Simulation summary

At the r2SCAN level, Nb-doped WS₂ (10^20.65 cm⁻³) grown at 1100 °C with an anion share of 0.8 shows a log10 of the holes per cm³ of 20.65, an acceptor level of 0.110 eV, a log10 of the solubility per cm³ of 20.87 and a supersaturation of -0.171 eV.
At the RPBE energies in a Boltzmann average over cells with 0 to 3 CO level, Cu/Ru(0001) with an interlayer of Rh (0 °C) shows a CO coverage of 0.24 ML.